Calculated properties

HSE06 run on zincblende SiGe, F interstitial defect adjacent to an O interstitial defect, an ordered alloy, charge 0, spin 1/2, about Cs symmetry, nucleus: Si with 4 Ge at 2.38 to 2.40 Å, 2.38 Å from the atom with the most spin (remark: this charge is never the stable one; sensitive to the k-mesh; the isotropic part lacks core polarization) finished: Fermi-contact hyperfine coupling a for silicon-29 = -22.7 MHz, ²⁹Si anisotropic hyperfine parameter b (with A∥ = a + 2b) = -5.68 MHz
DD-PBE0 on HSE06 geometries run on 4H-SiC (space group P63mc), S on C's site next to S on C's site, 4H polytype, charge +1, spin 1/2, on the hexagonal site of C and the quasi-cubic site of C, about Cs symmetry, nucleus: Si with 4 C at 1.88 to 1.89 Å, 2.71 Å from the atom with the most spin (remark: the isotropic part lacks core polarization) finished: Fermi-contact hyperfine coupling a for silicon-29 = 5.94 MHz, ²⁹Si anisotropic hyperfine parameter b (with A∥ = a + 2b) = -1.64 MHz
r2SCAN on HSE06 geometries run on α-quartz silica, Hf dopant on a Si site adjacent to a Zr dopant on a Si site, charge +1, spin 1/2, about C1 symmetry, nucleus: Si with 4 O at 1.59 to 1.63 Å, 3.53 Å from the atom with the most spin (remark: the isotropic part lacks core polarization) finished: Fermi-contact hyperfine coupling a for silicon-29 = 4.30 MHz, ²⁹Si anisotropic hyperfine parameter b (with A∥ = a + 2b) = -0.40 MHz
DD-PBE0 on HSE06 geometries run on c-silicon, Bi on a lattice site adjacent to Se on a lattice site, charge 0, spin 1/2, about C3v symmetry, nucleus: Si with 4 Si at 2.36 Å, 3.66 Å from the atom with the most spin, mean of 6 alike (remark: probably depends on the cell's size; the isotropic part lacks core polarization) finished: Fermi-contact hyperfine coupling a for silicon-29 = -13.8 MHz, ²⁹Si anisotropic hyperfine parameter b (with A∥ = a + 2b) = -0.65 MHz
PBEsol on HSE06 geometries run on beta-silicon nitride (space group P6₃/m), P dopant on a Si site adjacent to a Ti dopant on a Si site, charge -2, spin 1/2, about C1 symmetry, nucleus: Si with 4 N at 1.68 to 1.75 Å, 3.1 Å from the atom with the most spin, the higher in isotropic coupling's size of 2 such (remark: the isotropic part lacks core polarization) finished: Fermi-contact hyperfine coupling a for silicon-29 = -42.8 MHz, ²⁹Si anisotropic hyperfine parameter b (with A∥ = a + 2b) = -1.68 MHz
DD-PBE0 on HSE06 geometries run on sinoite (disilicon dinitride oxide), B dopant on a Si site adjacent to a N antisite on the O site, charge +1, spin 1/2, about C1 symmetry, nucleus: Si with 1 O at 1.60 Å and 3 N at 1.70 to 1.81 Å, 2.68 Å from the atom with the most spin (remark: the isotropic part lacks core polarization) finished: Fermi-contact hyperfine coupling a for silicon-29 = -46.9 MHz, ²⁹Si anisotropic hyperfine parameter b (with A∥ = a + 2b) = -4.35 MHz
HSE06 run on hafnon (hafnium silicate), Mn dopant on a Hf site, charge -2, spin 5/2, about D2d symmetry, nucleus: Si with 4 O at 1.60 to 1.64 Å, 3.0 Å from the atom with the most spin, mean of 2 alike (remark: the isotropic part lacks core polarization) finished: Fermi-contact hyperfine coupling a for silicon-29 = 0.15 MHz, ²⁹Si anisotropic hyperfine parameter b (with A∥ = a + 2b) = -0.54 MHz